{"compound": "hafnium molybdenum tin sulfide (HfMoSn₂S₈)", "space_group": "C2/m, no. 12", "method": "DFT (PBEsol)", "K0 [GPa]": 36}